Computed values

| Crystal | Symmetry | Case | Functional | Calculated smallest direct gap [eV] |
|---|---|---|---|---|
| Ge2Si | I-4m2 | +2% equibiaxial strain in (001), other strain components zero | DFT-LDA | 0.267 |
| Ga2InN3 | I-4m2 | +2% equibiaxial strain in (001), other strain components zero | DFT (PBE) | 0.619 |
| Cs2AgSbBr6 double perovskite | Fm-3m | - | GLLB-SC | 2.645 |
| Ti2CaBaO6 | I-42m | - | DFT (PBEsol) | 1.954 |